First-principles data

Pt₃Ta₂Se₈ (space group Pbam, orthorhombic), -3% biaxial strain in the (001) plane, other dimensions held by SevenNet-0+D3(BJ) (machine-learned potential) -> strain energy 17.96 meV per atom, average in-plane normal stress (+ tensile, − compressive) -5.239 GPa
BeLa₂Sb₂Te (space group P6̄m2, hexagonal) by r2SCAN+SOC -> atomic volume 39.0 Å³ per atom
Sr2TiRuO6 (space group P4/mmm) by DFT-PBEsol -> density of states within about 0.2 eV of the Fermi energy 0.362 states/eV per atom, spin polarization P close to the Fermi level 16.56 %, largest local spin magnetic moment μ_spin 0.367 μB
MgZnSn2O6 (space group Pmc21) by DFT-PBE -> density 6.145 g/cm³, average nearest-neighbor distance 2.046 Å, lattice parameter a 7.889 Å, unit-cell parameter b 5.350 Å, c lattice constant 5.418 Å, ⟨d⟩ from the Sn site to its 6 NNs 2.099 Å